{"formula": "TmRh6Si4", "sg": "P-6m2", "xc": "r2SCAN", "density [g/cc]": 9.51, "energy relative to competing phases [meV/atom]": -37, "total DOS at the Fermi energy [per eV per atom]": 0.32}
{"formula": "K2Pd3S4", "sg": "Fddd, orthorhombic", "xc": "r2SCAN+rVV10", "density [g/cc]": 4.28, "energy relative to competing phases [meV/atom]": -14, "cohesive energy Ec [eV per atom]": 3.88}
{"formula": "GaZrSe", "sg": "P4/nmm, tetragonal", "xc": "r2SCAN", "density [g/cc]": 6.85, "energy relative to competing phases [meV/atom]": 33, "cohesive energy Ec [eV per atom]": 4.77, "total DOS at the Fermi energy [per eV per atom]": 0.49}
{"formula": "Cu6Zn2Ge", "sg": "P-1", "xc": "PBEsol", "density [g/cc]": 8.86, "energy relative to competing phases [meV/atom]": 21, "total DOS at the Fermi energy [per eV per atom]": 0.27}
{"formula": "Pr4AsSe3", "sg": "I4/mmm", "xc": "r2SCAN+rVV10", "density [g/cc]": 6.67, "energy relative to competing phases [meV/atom]": 3, "total DOS at the Fermi energy [per eV per atom]": 0.42}
{"formula": "Ho4GaS3", "sg": "Pm-3m, cubic", "xc": "PBEsol", "density [g/cc]": 8.20, "energy relative to competing phases [meV/atom]": -1, "total DOS at the Fermi energy [per eV per atom]": 0.24}
{"formula": "Ba3Ge2B6O16", "sg": "P-1", "xc": "r2SCAN+rVV10", "density [g/cc]": 4.62, "energy relative to competing phases [meV/atom]": -11, "cohesive energy Ec [eV per atom]": 6.37}
{"formula": "β-gallium(II) selenide", "sg": "P63/mmc, hexagonal", "xc": "r2SCAN+rVV10", "density [g/cc]": 5.02, "energy relative to competing phases [meV/atom]": -90, "cohesive energy Ec [eV per atom]": 3.54, "expt.": "density 5.03 g/cm³ (hexagonal)"}
{"formula": "Hf2TiN2", "sg": "R-3m, rhombohedral", "xc": "r2SCAN", "density [g/cc]": 11.08, "energy relative to competing phases [meV/atom]": 76, "cohesive energy Ec [eV per atom]": 6.96, "total DOS at the Fermi energy [per eV per atom]": 0.32}
{"formula": "Pd3Bi2Se2", "sg": "C2/m, monoclinic", "xc": "r2SCAN+rVV10", "density [g/cc]": 9.74, "energy relative to competing phases [meV/atom]": 3, "cohesive energy Ec [eV per atom]": 3.76, "total DOS at the Fermi energy [per eV per atom]": 0.28}
{"formula": "K4Ni3O6", "sg": "C2/m, monoclinic", "case": "spin polarisation off", "xc": "r2SCAN+U", "density [g/cc]": 3.38, "total DOS at the Fermi energy [per eV per atom]": 0.901}
{"formula": "Nd5AlTe4", "sg": "I4/m, tetragonal", "xc": "r2SCAN+rVV10", "density [g/cc]": 6.62, "energy relative to competing phases [meV/atom]": 8, "total DOS at the Fermi energy [per eV per atom]": 0.38}
{"formula": "Sr9Ni7O21", "sg": "R-3c, rhombohedral", "xc": "r2SCAN+U", "density [g/cc]": 5.49, "energy relative to competing phases [meV/atom]": 3}
{"formula": "Mn5PdS8", "sg": "F-43m, cubic", "xc": "r2SCAN", "density [g/cc]": 4.15, "energy relative to competing phases [meV/atom]": 36, "cohesive energy Ec [eV per atom]": 3.98, "total DOS at the Fermi energy [per eV per atom]": 0.35}
{"formula": "CaTe", "sg": "I-4m2", "xc": "r2SCAN+rVV10", "density [g/cc]": 3.73, "cohesive energy Ec [eV per atom]": 3.99, "expt.": "CaTe (B1, Fm-3m): density 4.33 g/cm³; CaTe (Fm-3m): cohesive energy 662 kJ/mol (heats of formation)"}
{"formula": "Li4TeO5", "sg": "P-1, triclinic", "xc": "r2SCAN", "density [g/cc]": 4.29, "energy relative to competing phases [meV/atom]": -45, "cohesive energy Ec [eV per atom]": 4.19}